Pt4GeSi3 in Pm, No. 6, under biaxial strain of -0.5% in the (010) plane by GGA-PBEsol -> longest distance from Ge to its first shell of neighbours 2.909 Å, strain normal to the (010) plane 0.656 %
Ge3Si5 in Cm, No. 8, at p = 4 GPa by r²SCAN -> longest distance from Ge to its first shell of neighbours 2.409 Å, change in volume -4.049 %
GeSi2O6 in C222, No. 21, under uniaxial strain of +3% in the [010] direction by GGA-PBEsol -> longest distance from Ge to its first shell of neighbours 1.737 Å, mean transverse strain -0.985 %
Ge2NF in Aem2, No. 39, at p = 4.5 GPa by rev-vdW-DF2 -> longest distance from Ge to its first shell of neighbours 2.044 Å, change in volume -6.600 %
CoNi3Ge4 in Pm, No. 6, under biaxial strain of -3.6% in the (001) plane by GGA-PBEsol -> longest distance from Ge to its first shell of neighbours 2.739 Å, strain normal to the (001) plane 4.458 %
SnGeSi2O8 in Immm, No. 71, under uniaxial strain of -2% in the [100] direction by r²SCAN -> longest distance from Ge to its first shell of neighbours 2.012 Å, mean transverse strain 0.640 %
SnGeSi4N8 in Pm, +0.5% biaxial strain in the (001) plane by GGA-PBE -> longest distance from Ge to its first shell of neighbours 1.906 Å, strain normal to the (001) plane -0.348 %
SnGeSc2Sb2S8 in C222, No. 21, under biaxial strain of +3% in the (001) plane by GGA-PBEsol -> longest distance from Ge to its first shell of neighbours 2.961 Å, strain normal to the (001) plane -2.399 %
Mn2GeMoO7 in Cm, -2% biaxial strain in the (001) plane by GGA-PBEsol -> longest distance from Ge to its first shell of neighbours 1.784 Å, strain normal to the (001) plane 2.189 %
GeSi3 in Imm2, No. 44, under biaxial strain of +0.5% in the (010) plane by GGA-PBEsol -> longest distance from Ge to its first shell of neighbours 2.450 Å, strain normal to the (010) plane -0.171 %
Ge5C3 in Cm, No. 8, under biaxial strain of +3% in the (001) plane by GGA-PBEsol -> longest distance from Ge to its first shell of neighbours 2.415 Å, strain normal to the (001) plane -2.164 %
Y2Re4SiGeC2 in Amm2, No. 38, under biaxial strain of -1.6% in the (001) plane by GGA-PBEsol -> longest distance from Ge to its first shell of neighbours 2.490 Å, strain normal to the (001) plane 1.464 %
Sn2Ge2SSe3 in Pm, No. 6, under biaxial strain of +3% in the (001) plane by r2SCAN+rVV10 -> longest distance from Ge to its first shell of neighbours 2.612 Å, strain normal to the (001) plane -1.942 %
Sn2Ge3Te5 in C2/m, No. 12, under biaxial strain of +1.5% in the (001) plane by GGA-PBEsol -> longest distance from Ge to its first shell of neighbours 3.046 Å, strain normal to the (001) plane -0.878 %
Ge2STe in Pm, No. 6, under biaxial strain of -1.6% in the (001) plane by GGA-PBE -> longest distance from Ge to its first shell of neighbours 2.538 Å, strain normal to the (001) plane -0.003 %
Y2GeO5 in C2/c, No. 15, under biaxial strain of -0.8% in the (001) plane by GGA-PBE -> longest distance from Ge to its first shell of neighbours 1.782 Å, strain normal to the (001) plane 1.041 %
SnGeSi4 in P-1, -1.5% uniaxial strain along [010] by GGA-PBEsol -> longest distance from Ge to its first shell of neighbours 2.631 Å, mean transverse strain 0.344 %
Co2GeSi in P21, -0.75% uniaxial strain along [100] by r²SCAN -> longest distance from Ge to its first shell of neighbours 2.816 Å, mean transverse strain 0.228 %
Ni2GeSi in Pmn21, No. 31, under uniaxial strain of -2.4% in the [001] direction by GGA-PBE -> longest distance from Ge to its first shell of neighbours 2.791 Å, mean transverse strain 0.767 %
GeSi2N4 in Pm, No. 6, under biaxial strain of +2% in the (001) plane by GGA-PBE -> longest distance from Ge to its first shell of neighbours 1.876 Å, strain normal to the (001) plane -1.462 %
Sn2GeSe6 in C2/m, No. 12, under biaxial strain of -1.2% in the (001) plane by PBE+D3(BJ) -> longest distance from Ge to its first shell of neighbours 2.608 Å, strain normal to the (001) plane 0.933 %
GeCSi6 in Pm, No. 6, under biaxial strain of -1.5% in the (001) plane by GGA-PBE -> longest distance from Ge to its first shell of neighbours 2.078 Å, strain normal to the (001) plane 0.860 %
HfSn2GeO8 in Cmm2, No. 35, under uniaxial strain of +3% in the [100] direction by DFT-LDA -> longest distance from Ge to its first shell of neighbours 1.960 Å, mean transverse strain -0.499 %
MnFe3Ge8 in C222, No. 21 by DFT-LDA -> longest distance from Ge to its first shell of neighbours 3.076 Å
Pt3GeSi in Cmcm, No. 63, under biaxial strain of -1% in the (001) plane by r²SCAN -> longest distance from Ge to its first shell of neighbours 2.586 Å, strain normal to the (001) plane 1.194 %
TiGeSi2N4O2 in P1, +2% uniaxial strain along [010] by GGA-PBE -> longest distance from Ge to its first shell of neighbours 1.863 Å, mean transverse strain -0.584 %
HfFe5Sn2Ge2 in Cm, +3% biaxial strain in the (100) plane by GGA-PBE -> longest distance from Ge to its first shell of neighbours 3.119 Å, strain normal to the (100) plane -1.950 %
Ge2N2O in Cmc21, No. 36, under biaxial strain of +2% in the (001) plane by GGA-PBE -> longest distance from Ge to its first shell of neighbours 1.872 Å, strain normal to the (001) plane -0.470 %
Sn2CGe in Pmn21, No. 31, at p = 3 GPa by GGA-PBEsol -> longest distance from Ge to its first shell of neighbours 2.599 Å, change in volume -3.519 %
CuGe3Te4 in Cmmm, +0.8% uniaxial strain along [001] by GGA-PBE -> longest distance from Ge to its first shell of neighbours 3.013 Å, mean transverse strain -0.230 %
Ge6SSe2Te3 in C2, No. 5, under biaxial strain of +1% in the (001) plane by GGA-PBE -> longest distance from Ge to its first shell of neighbours 3.160 Å, strain normal to the (001) plane -0.702 %
Ge2SiN4 in P21/m, No. 11, under biaxial strain of -3% in the (001) plane by GGA-PBE -> longest distance from Ge to its first shell of neighbours 1.856 Å, strain normal to the (001) plane 2.203 %